According to ωB97X-D3(BJ), the transition state of the gas-phase ligand exchange NbCl5 + SiH3N(CH3)2 → Nb(N(CH3)2)Cl4 + SiH3Cl (singlet path) has a Nb-Cl distance (breaking bond) of 2.59 Å, a Nb-Cl Mayer bond order (breaking bond) of 0.55, a Si-N distance (breaking bond) of 2.17 Å, a Si-N Mayer bond order (breaking bond) of 0.43, a Nb-N distance (forming bond) of 2.13 Å and a Nb-N Mayer bond order (forming bond) of 0.67.
At the ωB97X-D3(BJ) level, the product complex (PC) for the ligand exchange NbCl5(g) + AlH3(g) → NbHCl4(g) + AlH2Cl(g) (singlet) shows a Nb-Cl distance (bond that the reaction breaks) of 4.35 Å, a Nb-Cl Mayer bond order (bond that the reaction breaks) of 0.00, a Al-H distance (bond that the reaction breaks) of 2.68 Å, a Al-H Mayer bond order (bond that the reaction breaks) of 0.00, a Nb-H distance (bond that the reaction forms) of 1.71 Å and a Nb-H Mayer bond order (bond that the reaction forms) of 0.92.